Nd4RuAl (space group F-43m, cubic), face: (1 0 0) by r²SCAN+rVV10, with faces that a learned potential relaxed and DFT didn't => E_f (5 nm NP, from slabs relaxed by MLIP, not DFT) -0.035 eV per atom
ZrTaN2 (space group P4/mmm, tetragonal), face: (0 0 1) by r²SCAN, with faces that a learned potential relaxed and DFT didn't => E_f (5 nm NP, from slabs relaxed by MLIP, not DFT) -1.249 eV per atom
stannite Cu2ZnSiTe4 (space group I-42m, tetragonal), face: (1 1 0) by r²SCAN+rVV10, with faces that a learned potential relaxed and DFT didn't => E_f (5 nm NP, from slabs relaxed by MLIP, not DFT) -0.096 eV per atom
AgAsS (space group Pnma) by r²SCAN, with faces that a learned potential relaxed and DFT didn't => E_f (5 nm NP, from slabs relaxed by MLIP, not DFT) -0.029 eV per atom
ZnMnCr4S8 (space group F-43m, cubic) by r²SCAN, with faces that a learned potential relaxed and DFT didn't => E_f (5 nm NP, from slabs relaxed by MLIP, not DFT) -0.939 eV per atom
Ba7Sn(BO3)6 (space group R-3, rhombohedral) by r²SCAN, with faces that a learned potential relaxed and DFT didn't => E_f (5 nm NP, from slabs relaxed by MLIP, not DFT) -2.807 eV per atom
Ti3Nb2Ge3 (space group P63/mcm) by r²SCAN+rVV10, with faces that a learned potential relaxed and DFT didn't => E_f (5 nm NP, from slabs relaxed by MLIP, not DFT) -0.370 eV per atom
yavapaiite-type BaGe(PO4)2 (space group C2/m, monoclinic) by r²SCAN, with faces that a learned potential relaxed and DFT didn't => E_f (5 nm NP, from slabs relaxed by MLIP, not DFT) -2.463 eV per atom
Lu3AlO6 (space group Cmc21, orthorhombic) by r²SCAN, with faces that a learned potential relaxed and DFT didn't => E_f (5 nm NP, from slabs relaxed by MLIP, not DFT) -3.556 eV per atom
MgIrO4 (space group P2/c) by r²SCAN, with faces that a learned potential relaxed and DFT didn't => E_f (5 nm NP, from slabs relaxed by MLIP, not DFT) -1.367 eV per atom
Sc2Te (space group Pnma, orthorhombic) by r²SCAN+rVV10, with faces that a learned potential relaxed and DFT didn't => E_f (5 nm NP, from slabs relaxed by MLIP, not DFT) -0.741 eV per atom
Hf2Ni3Si (space group P63/mmc, hexagonal) by r²SCAN, with faces that a learned potential relaxed and DFT didn't => E_f (5 nm NP, from slabs relaxed by MLIP, not DFT) -0.403 eV per atom
ScNiGa (space group Pnma, orthorhombic) by r²SCAN, with faces that a learned potential relaxed and DFT didn't => E_f (5 nm NP, from slabs relaxed by MLIP, not DFT) -0.466 eV per atom
Zr3O2 (space group R-3c, rhombohedral) by r²SCAN, with faces that a learned potential relaxed and DFT didn't => E_f (5 nm NP, from slabs relaxed by MLIP, not DFT) -2.073 eV per atom
ordered Hf0.75Zr2.25O (space group R32, rhombohedral), face: (0 0 1) by r²SCAN, with faces that a learned potential relaxed and DFT didn't => E_f (5 nm NP, from slabs relaxed by MLIP, not DFT) -1.211 eV per atom
Zr2O (space group P312, trigonal) by r²SCAN+rVV10, with faces that a learned potential relaxed and DFT didn't => E_f (5 nm NP, from slabs relaxed by MLIP, not DFT) -1.753 eV per atom
AgGe2As3 (space group Cc, monoclinic) by r²SCAN+rVV10, with faces that a learned potential relaxed and DFT didn't => E_f (5 nm NP, from slabs relaxed by MLIP, not DFT) 0.159 eV per atom
ilmenite-type CuVO3 (space group R-3, rhombohedral) by r²SCAN+U, with faces that a learned potential relaxed and DFT didn't => E_f (5 nm NP, from slabs relaxed by MLIP, not DFT) -1.736 eV per atom
ScIrAl (space group Pnma, orthorhombic), face: (1 0 1) by r²SCAN, with faces that a learned potential relaxed and DFT didn't => E_f (5 nm NP, from slabs relaxed by MLIP, not DFT) -0.784 eV per atom
NbV4Ni4P4 (space group I4/m, tetragonal), face: (0 0 1) by r²SCAN, with faces that a learned potential relaxed and DFT didn't => E_f (5 nm NP, from slabs relaxed by MLIP, not DFT) -0.557 eV per atom
ScTaB4 (space group Immm, orthorhombic) by r²SCAN+rVV10, with faces that a learned potential relaxed and DFT didn't => E_f (5 nm NP, from slabs relaxed by MLIP, not DFT) -0.719 eV per atom
Sc4RuCu3 (space group P4/mmm, tetragonal) by r²SCAN, with faces that a learned potential relaxed and DFT didn't => E_f (5 nm NP, from slabs relaxed by MLIP, not DFT) -0.142 eV per atom